First-principles data

At the PBEsol on r2SCAN geometries level, Rh_Pt in PtAl2 in Fm-3m (rich limits set by the pure elements or spontaneous vacancies, ignoring other compounds) (remark: not checked against measurements) shows a solution energy of Rh under Pt-rich conditions, relative to bulk Rh of 0.73 eV and a solution energy of Rh under Al-rich conditions, relative to bulk Rh of -1.87 eV.
At the DD-PBE0 on r2SCAN geometries level, an extra Ni atom in amorphous SiBCN with 8% H (charge 0, mean over cells' lowest sites) (remark: not checked against measurements; the glass is a bond-switching model; the guest binds to a flaw of the glass in some cells; the glass settled further in some cells) shows a solution energy relative to a free Ni atom of -3.29 eV.